[r2SCAN+rVV10 with HSE06 band edges] WTeSe/WSeS vdW heterojunction (remark: this method failed a lab check: barrier for holes): valence band offset ΔEv (positive if lower in WTeSe) = -0.488 eV
[r2SCAN+rVV10 with HSE06 band edges] MoSe2/InSe vdW heterojunction (remark: this method failed a lab check: barrier for holes): valence band offset ΔEv (positive if lower in MoSe2) = -0.820 eV
[r2SCAN+rVV10 with HSE06 band edges] ZrSSe/BiBrTe vdW heterojunction (remark: this method failed a lab check: barrier for holes): valence band offset ΔEv (positive if lower in ZrSSe) = 0.344 eV
[r2SCAN+rVV10 with HSE06 band edges] WSe2/HfS2 vdW heterojunction (remark: this method failed a lab check: barrier for holes): valence band offset ΔEv (positive if lower in WSe2) = -1.61 eV